First-principles data

ScNi6C2Te2 (Pm) was studied in r2SCAN meta-GGA, where its electronic density of states near the Fermi level (within about 0.4 eV) equals 0.523 states/eV per atom. Within PBE+D3(BJ), SiGeS2Se2 (P21/m, monoclinic) is found to have an E_form of -0.37 eV/atom. Within DFT (PBE), Ni2Cu2Al3 (C2/m, monoclinic) is found to have a shortest interatomic contact of 2.487 Å. AuCuSn2(10-10) surface (P-3m1, trigonal) (14.7 Å thick layer) was studied in optB88-vdW, where its vacuum work function equals 4.27 eV. Within LAK, germanium(001) surface (8.5 Å film with H-terminated surfaces) is found to have an E_vac − E_CBM of 3.09 eV. Within DFT (PBE), orthorhombic distrontium germanide(110) surface (Pnma, orthorhombic) (8.8 Å thick layer) is found to have a mean nearest-neighbour (NN) spacing of 3.123 Å, a z_max − z_min of the slab's atomic positions of 7.529 Å and a shortest interatomic contact of 3.042 Å. Within DFT (PBE), ZrTi5N6(010) surface (C2/m, monoclinic) (13.7 Å thick layer) is found to have an electronic density of states near the Fermi level (within about 0.2 eV) of 0.432 states/eV per atom. Mg2CdZnO4(110) surface (P4mm, tetragonal) (8.8 Å thick layer) was studied in DFT (PBEsol), where its E_vac − E_CBM equals 3.60 eV. Within HSE06+D3(BJ)-ATM, CsErSe3S (Aem2) (remark: not the ground state) is found to have a max. atomic spin moment m_s of 2.997 μB. A V_Si^0 center (next to 1 Mo, 5 Si, 2 Ta and 2 W) in TaW2MoSi8 (P2/m, monoclinic) (24-atom supercell, referenced to the pure elements) was studied in MACE-MPA-0 (machine-learned potential), where its E_form equals 2.01 eV. Zn2SO (P-4m2, tetragonal) was studied in SevenNet-0 (machine-learned potential), where its volume per atom equals 15.9 Å³/atom. Within DFT (PBEsol), ordered Mg0.2Zn0.8S(100) surface (I-4, tetragonal) (4.3 Å thick layer) is found to have a calculated direct band gap of 2.266 eV. The (010) surface of HfTiGe2 (Amm2) (7.5 Å film) was studied in DFT (PBEsol), where its electronic density of states near the Fermi level (within about 0.2 eV) equals 0.720 states/eV per atom. Pb substituting for Al (12-fold site) in Pt3Zn3Al2 (Pm) (1 in 8) was studied in r2SCAN meta-GGA, where its unit cell dimension a equals 5.379 Å, its b equals 4.206 Å, its c-axis length equals 5.352 Å, its average of the 12 shortest interatomic distances from the doping site equals 2.980 Å and its relative change in volume per atom equals 4.504 %. ordered Si0.75Ge0.25O2 (C2, monoclinic) was studied in DFT (PBE), where its unit cell dimension a equals 7.206 Å, its b equals 7.203 Å and its c-axis length equals 7.106 Å. Within DFT (PBEsol), SrCdZnAs2(11-20) surface (P3m1, trigonal) (6.5 Å thick layer) is found to have an ionization potential (IP) of 3.94 eV.